Simulation summary

When Pb2Th5O11F2 [Imm2] is calculated with DFT (r2SCAN), the density is 9.14 g/cm³ and the cohesive energy is 7.02 eV/atom.
When MAX-phase V2GaC is calculated with DFT (r2SCAN), the density is 6.48 g/cm³, the cohesive energy is 5.54 eV/atom and the states at Fermi level is 0.58 per eV per atom. Measurements on it find a density of 6.39 g/cm³ (theoretical density from lattice parameters).
We ran DFT (r2SCAN) on TlNiCoSe2 [P4/nmm] and found that its density is 7.76 g/cm³, its energy above competing phases is 54 meV/atom, its cohesive energy is 3.59 eV/atom and its states at Fermi level is 0.50 per eV per atom.
We ran r²SCAN+U+rVV10 on gamma-FeO(OH) [Cmc21] and found that its density is 4.01 g/cm³ and its energy above competing phases is 31 meV/atom. Measurements on it find a density of 3.96 g/cm³ (lepidocrocite, γ, calculated from X-ray cell).